{"formula": "Al3 W1", "sg": "Pmm2, No. 25", "case": "manganese substitutional on tungsten (Mn_W), site fraction 1/8", "xc": "PBEsol+DMFT", "largest lasting moment of a d shell in the paramagnet [μB]": 2.417, "largest instantaneous moment of a d shell [μB]": 2.845}
{"formula": "Ni2SeS3", "sg": "P-3m1", "xc": "PBEsol+DMFT", "largest lasting moment of a d shell in the paramagnet [μB]": 0.107, "largest instantaneous moment of a d shell [μB]": 1.111, "mass enhancement of the quasiparticles": 1.150}
{"formula": "Br4 Fe1 Mn1", "sg": "R-3m, No. 166", "xc": "PBEsol+DMFT", "largest lasting moment of a d shell in the paramagnet [μB]": 4.862, "largest instantaneous moment of a d shell [μB]": 4.875}
{"formula": "Au1 Co1 In2 Sb2", "sg": "R-3m, No. 166", "xc": "PBEsol+DMFT", "largest lasting moment of a d shell in the paramagnet [μB]": 0.161, "largest instantaneous moment of a d shell [μB]": 1.358, "mass enhancement of the quasiparticles": 1.194}
{"formula": "Hf1 Ir1 Ni1 Zr1", "sg": "F-43m, No. 216", "xc": "PBEsol+DMFT", "largest lasting moment of a d shell in the paramagnet [μB]": 0.094, "largest instantaneous moment of a d shell [μB]": 1.018, "mass enhancement of the quasiparticles": 1.120}
{"formula": "Y2ZnMnO6", "sg": "C2/m", "xc": "PBEsol+DMFT", "largest lasting moment of a d shell in the paramagnet [μB]": 2.945, "largest instantaneous moment of a d shell [μB]": 3.147}
{"formula": "V4CoOs3", "sg": "Im-3m", "xc": "PBEsol+DMFT", "largest lasting moment of a d shell in the paramagnet [μB]": 1.104, "largest instantaneous moment of a d shell [μB]": 1.830}
{"formula": "Cu1 F6 Li1 Sr1", "sg": "P312, No. 149", "case": "bromine substitutional on fluorine (Br_F), site fraction 1/18", "xc": "PBEsol+DMFT", "largest lasting moment of a d shell in the paramagnet [μB]": 1.827, "largest instantaneous moment of a d shell [μB]": 1.868}
{"formula": "CrNiGe", "sg": "Cmcm", "case": "neutral Ge-on-Cr antisite, 24-atom cell", "xc": "PBEsol+DMFT", "largest lasting moment of a d shell in the paramagnet [μB]": 2.233, "largest instantaneous moment of a d shell [μB]": 2.871}
{"formula": "Ga1 Ge3 Ti2", "case": "(010) slab, ~11 Å thick, indexed on the ordered crystal's axes", "xc": "PBEsol+DMFT", "largest lasting moment of a d shell in the paramagnet [μB]": 0.419, "largest instantaneous moment of a d shell [μB]": 1.707, "mass enhancement of the quasiparticles": 1.197}
{"formula": "Al3 Pd2 Sc3 Si1", "sg": "P31m, No. 157", "xc": "PBEsol+DMFT", "largest lasting moment of a d shell in the paramagnet [μB]": 0.008, "largest instantaneous moment of a d shell [μB]": 0.746}
{"formula": "Fe1 O5 P1 Zn1", "sg": "P-1, No. 2", "case": "neutral oxygen-site vacancy (V_O) (site 2 of 5), 32 atoms/cell", "xc": "PBEsol+DMFT", "largest lasting moment of a d shell in the paramagnet [μB]": 4.722, "largest instantaneous moment of a d shell [μB]": 4.747}
{"formula": "Bi2 Ni1 Pt1", "sg": "P-3m1, No. 164", "xc": "PBEsol+DMFT", "largest lasting moment of a d shell in the paramagnet [μB]": 0.093, "largest instantaneous moment of a d shell [μB]": 0.973, "mass enhancement of the quasiparticles": 1.214}
{"formula": "PtS", "sg": "P42/mmc", "case": "Mo substituting for Pt, 25% Mo", "xc": "PBEsol+DMFT", "remark": "doubtful: the cells may differ in a second way, such as a distortion that only some of them made, so their differences needn't come from the stated change", "largest lasting moment of a d shell in the paramagnet [μB]": 1.025, "largest instantaneous moment of a d shell [μB]": 2.014}
{"formula": "Ca2 Co1 Pt3 Si4", "sg": "P-4m2, No. 115", "xc": "PBEsol+DMFT", "largest lasting moment of a d shell in the paramagnet [μB]": 0.443, "largest instantaneous moment of a d shell [μB]": 1.423}
{"formula": "Al2 Co3 Si1 (110)", "sg": "P4/mmm, No. 123", "case": "d_slab = 5.9 Å", "xc": "PBEsol+DMFT", "largest lasting moment of a d shell in the paramagnet [μB]": 0.308, "largest instantaneous moment of a d shell [μB]": 1.393, "mass enhancement of the quasiparticles": 1.465}
{"formula": "Fe3 Si1 V2", "sg": "P63/mmc, No. 194", "xc": "PBEsol+DMFT", "largest lasting moment of a d shell in the paramagnet [μB]": 0.882, "largest instantaneous moment of a d shell [μB]": 1.967, "mass enhancement of the quasiparticles": 2.096}
{"formula": "Ruddlesden-Popper Sr3Fe2O6", "sg": "I4/mmm", "xc": "PBEsol+DMFT", "remark": "not the ground state", "largest lasting moment of a d shell in the paramagnet [μB]": 4.626, "largest instantaneous moment of a d shell [μB]": 4.661}
{"formula": "Ruddlesden-Popper Sr3Mn2O7", "xc": "PBEsol+DMFT", "remark": "not the ground state", "largest lasting moment of a d shell in the paramagnet [μB]": 2.929, "largest instantaneous moment of a d shell [μB]": 3.137}
{"formula": "CoHfF6", "sg": "Fm-3m", "case": "Cu substituting for Co, 1 in 4", "xc": "PBEsol+DMFT", "largest lasting moment of a d shell in the paramagnet [μB]": 1.926, "largest instantaneous moment of a d shell [μB]": 1.946}
{"formula": "Li2AgMnCl6", "sg": "P1", "case": "Se substituting for Cl (site 5 of 6), 16.7% Se", "xc": "PBEsol+DMFT", "largest lasting moment of a d shell in the paramagnet [μB]": 4.282, "largest instantaneous moment of a d shell [μB]": 4.369}
{"formula": "Ru1 Ta3", "sg": "Fm-3m, No. 225", "xc": "PBEsol+DMFT", "largest lasting moment of a d shell in the paramagnet [μB]": 0.077, "largest instantaneous moment of a d shell [μB]": 1.535, "mass enhancement of the quasiparticles": 1.033}
{"formula": "C1 N1 Ta1 Ti1 (11-20)", "sg": "R3m, No. 160", "case": "d_slab = 6.1 Å", "xc": "PBEsol+DMFT", "largest lasting moment of a d shell in the paramagnet [μB]": 0.144, "largest instantaneous moment of a d shell [μB]": 1.522, "mass enhancement of the quasiparticles": 1.100}
{"formula": "Cr1 Mn2 Ni1", "sg": "P4/mmm, No. 123", "xc": "PBEsol+DMFT", "largest lasting moment of a d shell in the paramagnet [μB]": 1.855, "largest instantaneous moment of a d shell [μB]": 2.657}
{"formula": "Ca1 Fe1 O5 Ta1", "sg": "C2/c, No. 15", "xc": "PBEsol+DMFT", "largest lasting moment of a d shell in the paramagnet [μB]": 4.634, "largest instantaneous moment of a d shell [μB]": 4.668}
{"formula": "Sb2 Sn1 Te4", "sg": "R-3m, No. 166", "case": "molybdenum substitutional on tin (Mo_Sn), site fraction 1/4", "xc": "PBEsol+DMFT", "largest lasting moment of a d shell in the paramagnet [μB]": 2.785, "largest instantaneous moment of a d shell [μB]": 3.057}
{"formula": "Co3 Fe1 Mn1 Pd3", "sg": "C2/m, No. 12", "xc": "PBEsol+DMFT", "largest lasting moment of a d shell in the paramagnet [μB]": 3.680, "largest instantaneous moment of a d shell [μB]": 3.805}
{"formula": "dititanium nitride", "sg": "P-31m, No. 162", "xc": "PBEsol+DMFT", "largest lasting moment of a d shell in the paramagnet [μB]": 0.134, "largest instantaneous moment of a d shell [μB]": 1.560, "mass enhancement of the quasiparticles": 1.214}
{"formula": "LaRh", "sg": "P21/m", "xc": "PBEsol+DMFT", "largest lasting moment of a d shell in the paramagnet [μB]": 0.017, "largest instantaneous moment of a d shell [μB]": 1.170, "mass enhancement of the quasiparticles": 1.052}
{"formula": "C54 titanium disilicide", "case": "rhodium substitutional on titanium (Rh_Ti), dopant: Rh, 6.25%", "xc": "PBEsol+DMFT", "largest lasting moment of a d shell in the paramagnet [μB]": 0.088, "largest instantaneous moment of a d shell [μB]": 1.640}
{"formula": "Pd3 Te2", "sg": "Cmcm, No. 63", "xc": "PBEsol+DMFT", "largest lasting moment of a d shell in the paramagnet [μB]": 0.036, "largest instantaneous moment of a d shell [μB]": 0.734, "mass enhancement of the quasiparticles": 1.040}
{"formula": "D019 Co3Pt (0001)", "case": "d_slab = 6.1 Å", "xc": "PBEsol+DMFT", "largest lasting moment of a d shell in the paramagnet [μB]": 1.428, "largest instantaneous moment of a d shell [μB]": 1.845, "mass enhancement of the quasiparticles": 3.826}